The etch step (*Si)2(*SiF)SiF + HF(g) → (*Si)(*SiF)SiF2 + *SiH (HF breaking the Si-Si back bond; biaxially strained by +2%) on fluorine-passivated Si(100)-2×1 surface with one fluorine atom on each dimer atom (in-plane cell area of 1.23 nm²) was studied in RPBE//r2SCAN+rVV10 (remark: not checked against measurements), where its E<sub>ads</sub> of the reactant (negative if bound) equals -0.04 eV and its relative energy of the product (separated reactants = 0) equals -0.33 eV. an extra Cu atom in amorphous W50Si20N30 (relaxed from the largest voids, mean over sites) was studied in r²SCAN (remark: this method missed its lab check; a learned potential made the glass; the glass settled further at some sites; other atoms move most in some hops; single hops understate the barrier to diffusion), where its lowest barrier for a single hop equals 1.03 eV and its solution energy at the transition state of the lowest-barrier hop (bulk Cu reference) equals 1.72 eV. Within transition-state theory on rev-vdW-DF2//r2SCAN+rVV10, the reaction [C6H17NSi2]H* + Ru(EtCp)2 → [C6H17NSi2]Ru(EtCp)* + EtCpH (Ru(EtCp)2 = bis(ethylcyclopentadienyl)ruthenium) at a full inhibitor layer of hexamethyldisilazane (bound by SiMe3(NHSiMe3) → Si2C6H18N* + ½ H2; 1.9 per nm²), less one molecule per cell, on clean (0001) surface of ruthenium (1.57 nm² periodic slab, gas held at 10 Pa) (remark: not checked against measurements; other bonds change too; the product can fall back, so it assumes a further step that takes 1 s; with estimated vibrations) is found to have a log10(r<sub>net</sub> / s⁻¹) per site at 150 °C, competing reactions neglected of -22.9, a log10(r<sub>net</sub> / s⁻¹) per site at 250 °C, competing reactions neglected of -18.3 and a log10(r<sub>net</sub> / s⁻¹) per site at 350 °C, competing reactions neglected of -15.1. wurtzite Al<sub>0.75</sub>Sc<sub>0.25</sub>N containing 8.33 at.% gallium relative to total cations ((0001) film, ε<sub>xx</sub> = ε<sub>yy</sub> = +1%, single SQS cell (Al<sub>32</sub>Sc<sub>12</sub>Ga<sub>4</sub>N<sub>48</sub>), single ferroelectric domain) was studied in r²SCAN (remark: the same calculation in r2SCAN+rVV10 missed its lab check), where its d33,f (clamped film, out-of-plane) equals 10.06 pm/V. YGe3 (Cmcm) (r2SCAN structure, axes c < a < b) was studied in HSE06, where its G/A (ballistic) across (111) equals 0.521 ×10¹⁵ S/m². A complex of tin replacing zinc and a missing zinc atom (SnZn–VZn) in zinc oxide (charge +2, spin 1, about Cs symmetry, nucleus: Sn with 5 O at 1.93 to 2.33 Å, part of the defect, 4.42 Å from the atom with the most spin) was studied in DD-PBE0 on HSE06 geometries, where its Voronoi atomic spin population ρ equals 0.000 electrons. N on O's site in amorphous In-Ga-Zn oxide (In:Ga:Zn = 4:1:1) (at an O site originally bonded to In at 2.14 Å, In at 2.18 Å, In at 2.24 Å, In at 2.40 Å, Fermi level at the conduction band minimum, against ½N2 and ½O2) was studied in HSE06 (remark: a learned potential made the glass; not checked against measurements, and a related check on crystals missed; a single hole may be bound too weakly; one site in one model), where its formation energy at charge 0 equals 4.81 eV. V_O with 2 added H near the a-Al<sub>2</sub>O<sub>3</sub>/a-InGaZnO<sub>4</sub> interface (2.5 Å from interface 2 on the amorphous InGaZnO<sub>4</sub> side) was studied in r²SCAN (remark: one site in one model; a nearby site is lower; a lower state of another sort isn't counted; a lower structure may be missing; includes a wider rearrangement of the stack; not checked against measurements), where its energy released on binding 2 free H atoms at constant charge +2 equals 6.23 eV. Within r2SCAN-D4//ωB97X-D3(BJ), the gas-phase dissociation TaF5(OMe2) → TaF4(OMe2) + F (remark: not checked against measurements) is found to have an energy required to break the bond at T = 0 K of 6.41 eV. a free pair of neutral manganese and rubidium atoms (CM-frame energies, classical scattering off the repulsive wall of the lowest electronic state found) was studied in scalar-relativistic LDA (remark: not checked against measurements), where its diffusion cross-section Q⁽¹⁾ at E = 100 eV equals 3.85 Å², its diffusion cross-section Q⁽¹⁾ at E = 300 eV equals 2.39 Å², its diffusion cross-section Q⁽¹⁾ at E = 1000 eV equals 1.30 Å² and its diffusion cross-section Q⁽¹⁾ at E = 3000 eV equals 0.649 Å². The initial uptake of bis(cyclopentadienyl)ruthenium after the inhibitor (dimethylamino)trimethylsilane (100 Pa; a layer with a one-molecule gap in each cell wherever it stays) on bare TiN(100) versus amorphous SiO2 with 4.1 OH per nm² (precursor at 10 Pa) was studied in transition-state theory on rev-vdW-DF2//r2SCAN+rVV10 (no better than guessing on published processes) (remark: this method missed its lab check on sticking probabilities; first steps on ideal surfaces, not a film's selectivity; one patch of a glass that a learned potential made; the limits are for a further step that takes 1 s or no time; the slab has a lower form; this approach missed its lab check on selectivity; uptake on SiO2 may be too high; uptake on TiN(100) may be too high), where its lower bound on log10 of the TiN(100):SiO<sub>2</sub> uptake-rate ratio at 150 °C equals 12.1, its lower bound on log10 of the TiN(100):SiO<sub>2</sub> uptake-rate ratio at 250 °C equals 9.9, its upper bound on log10(r_TiN(100)/r_SiO<sub>2</sub>) at 150 °C equals 17.1 and its upper bound on log10(r_TiN(100)/r_SiO<sub>2</sub>) at 250 °C equals 14.0. Within r2SCAN+rVV10//rev-vdW-DF2, the reaction IrF<sub>6</sub>* + Zn* → IrF<sub>5</sub>* + ZnF* on the Ir(111) surface (remark: this method puts whole depositions too far uphill) is found to have a reaction energy with each species adsorbed separately of -1.61 eV. Within TASK on r2SCAN geometries, Nb-doped β-Ga<sub>2</sub>O<sub>3</sub> (C2/m, 2.5% of Ga sites substituted, 9.5×10²⁰ cm⁻³) (periodic neutral impurity centers of C<sub>1h</sub> symmetry, 6 O in the first coordination shell, pristine r2SCAN lattice vectors, non-SOC calculation) (remark: not checked against measurements; its carriers are neither clearly free nor bound) is found to have a ΔE<sub>V</sub> on doping (host-core aligned) of -0.027 eV, a retained spectral weight at the valence band maximum (VBM) of 99 %, a proportion of the VBM wavefunction residing on Nb of 0.1 %, a VBM spin splitting (minority − majority) of 0.000 eV, a ΔE<sub>CBM</sub> (doped minus undoped, host cores aligned) of 0.064 eV and a Bloch character retained by the conduction band edge of 88 %. the gas-phase dissociative ionization e⁻ + MgCp(NCO) → Mg(NCO)⁺ + Cp + 2 e⁻ was studied in PBE0-D3(BJ)//ωB97X-D3(BJ) (remark: not checked against measurements), where its 0 K thermochemical threshold energy equals 11.37 eV. gaseous AlH(iPr) (name: hydrido(isopropyl)aluminium) was studied in ωB97M-V//ωB97X-D3(BJ) (remark: not checked against measurements), where its IP_vert equals 7.01 eV, its vertical electron affinity equals 0.71 eV, its adiabatic EA equals 1.09 eV and its anion vertical detachment energy equals 1.31 eV. The reaction N-H* + HfCp2Cl2 → N-Hf(C5H5)2Cl* + HCl (HfCp2Cl2 = dichlorobis(cyclopentadienyl)hafnium) at a full inhibitor layer of acetylacetone (enol) (bound by Hacac + NH2* → C5H7O2* + NH3; 3.4 per nm²), less one molecule per cell, on amorphous Si3N4 with 4.3 NH2 and 4.3 NH per nm² (1.16 nm² cell, gas at 10 Pa) was studied in transition-state theory on HSE06-D3(BJ)//r2SCAN+rVV10 (remark: not checked against measurements; from a constrained structure, not a true saddle; its edge-sharing tetrahedra may be unusually reactive; one patch of a glass that a learned potential made; the products lie above the transition state; the slab has a lower form; with estimated vibrations), where its Arrhenius activation energy E<sub>a</sub> with the adsorbed state as initial state, T = 250 °C equals 2.71 eV, its log10(k/s⁻¹) from the adsorbed state at 250 °C equals -14.8 and its log10 of the reaction probability at 250 °C equals -24.0. Within ωB97M-V without VV10//ωB97X-D3(BJ), gaseous ZnCl2(py) (name: dichloro(pyridine)zinc) (remark: not checked against measurements) is found to have an orientationally averaged static electronic polarizability of 17.2 Å³. Within HSE06, a complex of a missing silicon atom and an oxygen interstitial defect (v<sub>Si</sub>–O<sub>i</sub>) in 4H-silicon carbide (4H polytype, charge -1, spin 1/2, on the hexagonal site of Si, about Cs symmetry, nucleus: Si with 4 C at 1.82 to 1.89 Å, 1.82 Å from the atom with the most spin, mean of 2 alike) is found to have a Voronoi atomic spin population ρ of 0.013 electrons, an integrated s spin density inside the atomic PAW sphere of -0.004 electrons, a p-orbital spin population in the atom's PAW sphere of -0.008 electrons and a N<sub>d</sub>↑ − N<sub>d</sub>↓ in the atom's PAW sphere of 0.013 electrons. one added water molecule (whole or as two hydroxyls) in amorphous InGaZnO4 of low density (5.53 g/cm³) (at a site beside a void where it rests at charge 0 as two hydroxyls, with O bonded to Ga at 1.87 Å, Zn at 1.94 Å, and O bonded to Zn at 2.02 Å, Zn at 2.02 Å, In at 2.42 Å, Fermi level at the conduction band minimum, against water vapour) was studied in HSE06 (relaxed in HSE06) (remark: a learned potential made the glass; not checked against measurements, and a related check on crystals missed; without dispersion; one site in one model; the glass itself moved as HSE06 relaxed it), where its formation energy at charge 0 equals -1.06 eV. Within r2SCAN+rVV10, (Al_Hf, V_O) defect pair at the 180° domain wall parallel to (110) in the polar orthorhombic Pca2₁ phase of HfO<sub>2</sub> (with the tetragonal pattern reversed and the polar layers in register, charge +1, defect at (0, 0, 0) and (0.25, -0.25, 0.25) of the non-polar parent's cell, 3-fold O site, one defect per 73 Å² of wall) (remark: not checked against measurements; uncorrected for its images' field, which can attract the wall) is found to have a defect–domain-wall binding energy (positive = attractive) of 0.782 eV and an abs(E<sub>domain</sub> 1 − E<sub>domain</sub> 2) of the defect of 0.000 eV. an isolated pair of neutral Mn and Au atoms (lowest electronic state found, relative to the separate atoms) was studied in scalar-relativistic Hartree-Fock (remark: not checked against measurements), where its interaction energy at a separation of 0.7 Å equals 748.8 eV, its interaction energy at a separation of 0.8 Å equals 432.5 eV, its interaction energy at a separation of 0.9 Å equals 261.3 eV, its interaction energy at a separation of 1 Å equals 163.8 eV, its interaction energy at a separation of 1.1 Å equals 106.2 eV and its interaction energy at a separation of 1.2 Å equals 71.33 eV. Sulfur replacing oxygen (SO) in ferroelectric orthorhombic zirconia (substitutional 4a site bonded to 3 Zr and 1 O, mean bond length at the site 2.23 Å, atoms exchanged with the pure elemental phases) was studied in HSE06 (remark: not checked against measurements), where its formation energy ΔE<sub>f</sub> with the Fermi level at the center of the bandgap equals 4.80 eV, its most stable charge state with the Fermi level at midgap equals 0.00 e, its defect formation energy at the valence band maximum (q = +4) equals -2.28 eV, its defect formation energy at the valence band maximum (q = +2) equals 0.77 eV and its defect formation energy at the valence band maximum (q = 0) equals 4.80 eV. the gas-phase reaction Ta(NMe2)3 → Ta(NMe2)2 + NMe2 was studied in a collision-limit estimate on r2SCAN-D4//PBE0-D3(BJ) (remark: not checked against measurements), where its log10(k∞,max/s⁻¹) at 200 °C equals -17.9, its log10(k∞,max/s⁻¹) at 300 °C equals -11.4 and its log10(k∞,max/s⁻¹) at 400 °C equals -6.8. Scandium replacing aluminum (ScAl) in aluminum nitride was studied in r²SCAN, where its number of unpaired electrons in the +1 charge state equals 1 and its number of unpaired electrons in the 0 charge state equals 0.0.